At the DFT (LDA) level, Li₂Ag₂SO (No. 71) (remark: doubtful: it includes the strain energy of another functional's geometry) shows an E_mix (ref. LiAgO and LiAgS, both I4/mmm) of 13.37 meV atom⁻¹.